Simulation summary

## Na3VO4 in I-42m
r²SCAN results
average volume per atom: 14 A^3/atom

## CuSbI in P-3m1
r2SCAN+D4 results
average volume per atom: 30 A^3/atom

## La3Fe2H15 in R3m
r²SCAN results
average volume per atom: 9 A^3/atom

## BaTcSi in P4/nmm
GGA-PBE results
average volume per atom: 30 A^3/atom

## La2CuGaSi in Cmcm
r²SCAN results
average volume per atom: 24 A^3/atom

## InBO2 in Cmc2_1
r2SCAN+rVV10 results
average volume per atom: 14 A^3/atom

## La2Co2AlGe in P4mm
GGA-PBEsol results
average volume per atom: 20 A^3/atom

## Ra2Ca(O2)3 in C2/c
r2SCAN+rVV10 results
average volume per atom: 16 A^3/atom

## ThAl2Si2 in P-3m1
r²SCAN results
average volume per atom: 21 A^3/atom

## Ni2RuZnGa2 in P-3m1
r²SCAN results
average volume per atom: 12 A^3/atom

## half-Heusler LiMgP in F-43m
r2SCAN+rVV10 results
average volume per atom: 18 A^3/atom

## Th16As2O29 in Fmm2
r²SCAN results
average volume per atom: 16 A^3/atom

## Rb4K4I7Br in P-43m
r2SCAN+rVV10 results
average volume per atom: 39 A^3/atom

## Li4Ca3Si2N6 in C2/m
r²SCAN results
average volume per atom: 11 A^3/atom

## Ho2LuNi2 in P4/mbm
r²SCAN results
average volume per atom: 21 A^3/atom

## Bi2Si3O6(BO3)2 in I2_13
r²SCAN results
average volume per atom: 14 A^3/atom

## BaAs4O6Te in P6/mmm
vdW-DF3-opt2 results
average volume per atom: 17 A^3/atom

## LaMg2Pd in Cmcm
r2SCAN+rVV10 results
average volume per atom: 24 A^3/atom

## Ca3Cu2Si2 in Immm
r²SCAN results
average volume per atom: 22 A^3/atom

## CeCo2As2 in I4/mmm
r²SCAN results
average volume per atom: 17 A^3/atom

## LaPdBi in P-4m2
r2SCAN+rVV10 results
average volume per atom: 27 A^3/atom

## BaSrCaPt3 in Cmcm
r2SCAN+rVV10 results
average volume per atom: 27 A^3/atom

## Zr2Bi in I4/mmm
r2SCAN+rVV10 results
average volume per atom: 23 A^3/atom

## Pd6Tl2H in Fm-3m
r²SCAN results
average volume per atom: 15 A^3/atom